Calculations on interstitial Ti in Si2N2O (Cmc21) (in the lowest form on its migration path) with r2SCAN (remark: a rival form or path lies close; the supercell may bias an open shell's anisotropy; not checked against measurements) yield a lowest principal value of the defect elastic dipole, q = +2, Fermi energy at the valence-band maximum (expansion positive) of -10.4 eV, a P2 (principal elastic dipole components ordered P1 ≤ P2 ≤ P3, positive = expansive), q = +2, EF = E_VBM of -6.1 eV and a largest eigenvalue of the defect force-dipole tensor at charge +2, with the Fermi level at the valence band edge (positive when the defect expands the lattice) of -1.3 eV.
With optB88-vdW//rev-vdW-DF2, we obtain for CH3C(CH2)C(CH2)CH2* → CH3C(CH)C(CH2)CH2* + H* on the Al-terminated RuAl(100) surface (remark: the same calculation in rev-vdW-DF2 missed its lab check) an activation energy (Ea) relative to the adsorbed reactant state of 1.38 eV.
Calculations on W substituting for Sc at the Σ5 (310)[001] symmetric tilt grain boundary in L12 Al3Sc (one solute atom per 1.06 nm²) with r2SCAN (remark: not checked against measurements) yield a change in ideal work of separation per segregant atom, Rice-Wang thermodynamic model, segregant at its most favourable site on either fracture surface (negative if embrittling) of 0.10 eV, a W_sep(segregated) − W_sep(clean), solute at the lowest-energy site on either fracture surface of 0.02 J m-2 and a fracture-surface segregation energy, lowest over the sites of both surfaces, relative to substitutional solute in bulk Al3Sc (negative = attractive) of -0.68 eV.
With optB88-vdW on rev-vdW-DF2 geometries, we obtain for an ordered monolayer of the phosphonic acid C4H11O3P (R-PO(OH)2 → RPO3H* + H*, R = butyl, H* on a surface anion) on clean monoclinic HfO2(-111) (remark: this kind of calculation missed its lab check; at one density or more, a proton has passed between the heads, so the equation gives their average form; at one density or more, protons moved, so the layer isn't quite the equation's product) a most favorable packing density by energy per molecule (2.29 or 4.58) of 2.29 molecules/nm².
With transition-state theory on HSE06-D3(BJ)//r2SCAN+rVV10, we obtain for the reaction O-[C2H6ClSi]* + MoCl5 → O-MoCl4* + [C2H6ClSi]Cl at a full inhibitor layer of dichlorodimethylsilane (bound by SiMe2Cl2 + H* → SiC2H6Cl* + HCl; 3.6 per nm²) on amorphous Al2O3 with 7.2 OH/nm² (supercell area 1.11 nm², p_gas = 10 Pa) (remark: not checked against measurements; from a constrained structure, not a true saddle; one patch of a glass that a learned potential made; the final products' energy is unknown; the slab has a lower form; with estimated vibrations) a log10 of net reaction events per site per second at 250 °C, disregarding competing reactions of -30.8, a log10 of net reaction events per site per second at 400 °C, disregarding competing reactions of -24.5 and a log10 of net reaction events per site per second at 550 °C, disregarding competing reactions of -20.4.
With HSE06, we obtain for the Sb_N defect in beta-silicon nitride (most stable configuration of each charge state) (remark: its two charges lie on unlike sites or axes; not checked against measurements) a thermodynamic transition level ε(+2/0) relative to the valence band maximum at a hydrostatic volumetric strain of -1.5% of 1.848 eV, a thermodynamic transition level ε(+2/0) relative to the valence band maximum at a hydrostatic volumetric strain of +1.5% of 1.963 eV, a thermodynamic transition level ε(+2/0) relative to the valence band maximum under -2% biaxial strain in the (001) plane of 1.439 eV, a thermodynamic transition level ε(+2/0) relative to the valence band maximum under +2% biaxial strain in the (001) plane of 2.390 eV, a defect level E(+2/0) − Ev in the most stable orientation, uniaxially stressed along [100] to -1% strain of 1.734 eV and a defect level E(+2/0) − Ev in the most stable orientation, uniaxially stressed along [100] to +1% strain of 1.889 eV.
With PBEsol, we obtain for GaN with 8.33% cation-site Lu doping in the layered-hexagonal (h-BN-type) phase, layers held planar (film constrained in plane to the (0001) net of the wurtzite phase, equibiaxial strain 0%, alloy modeled by one Ga44Lu4N48 SQS) (remark: not checked against measurements) an a-axis lattice parameter of 3.226 Å and a cell parameter c of 5.085 Å.
With r2SCAN with HSE06 band edges, we obtain for vanadium (V, which isn't a vacancy) on Ge's site in GeSi3 (P-4m2) (an ordered alloy, with the pure elements as reservoirs) (remark: not checked against measurements) a midgap formation energy of 2.37 eV and a ground-state defect charge for EF − EV = Eg/2 of -1 e.
Calculations on wurtzite AlN doped with 50% Sc on the cation sites (zero pressure, one Al24Sc24N48 SQS) with HSE06 on r2SCAN+rVV10 geometries (remark: this method missed its lab check) yield a calculated band gap Eg (counting any defect levels) of 3.6 eV.
With r2SCAN, we obtain for an O atom (bonded to 4 In; 3.46 Å from the defect) at interstitial H (charge +1; as a hydroxyl; nearest metals In at 2.5 Å, In at 2.5 Å, In at 2.7 Å, In at 2.8 Å and In at 2.9 Å) in amorphous In2O3 (remark: not checked against measurements; a learned potential made the glass; without the cell's charged background, about 0.2 eV higher per unit of positive charge; with the core hole its sign may differ) an initial-state O 1s core-level binding energy shift relative to the O average in the defect-free film of 0.39 eV and a change in the atom's initial-state O 1s binding energy on introducing the defect of 0.06 eV.
With HSE06-D3(BJ)//r2SCAN+rVV10, we obtain for the reaction Ru(tmm)(CO)3 → Ru(tmm)(CO)2* + CO (Ru(tmm)(CO)3 = tricarbonyl(trimethylenemethane)ruthenium) at a full inhibitor layer of acetic acid (bound by AcOH + OH* → C2H3O2* + H2O; 4.1 per nm²), less one molecule per cell, on amorphous TiO2 with 4.1 OH/nm² (surface cell area 1.46 nm²) (remark: not checked against measurements; from a constrained structure, not a true saddle; one patch of a glass that a learned potential made) a TS energy relative to separated reactants of 0.91 eV, an activation energy Ea referenced to the adsorbed state of 1.83 eV and a TS energy on the inhibited surface relative to that on the uninhibited surface, each at its best site of 0.10 eV.
With r2SCAN+rVV10, we obtain for wurtzite AlN with Mg on 16.7% of the cation sites and Ta on 8.33% of the cation sites ((0001) film at -3% biaxial strain, one quasi-random Al36Mg8Ta4N48 cell) a CN_eff(N) of 3.9 and an average bond distance of N to its bonded neighbors of 1.892 Å.